First-principles data

Formula, Space group, Theory, Result
Ge3 Na3 O14 Si2 Ta1, P1, "derived from HSE06, and from the study of self-trapping (r2SCAN, with the carrier's self-interaction removed)", calculated band gap minus the self-trapped hole level depth 3.04 eV
Br2 Pd2 Se1, I-4m2, DFT (r2SCAN), modulus of elasticity in shear 7 GPa; Young's modulus 19 GPa
Cs1 Te2 Zr3, P4/mmm, rev-vdW-DF2, net spin moment 0.00 μB per atom
Al2 Cs1 La3 Si2 Te2, R-3m, r2SCAN+rVV10, E_f -1.06 eV atom⁻¹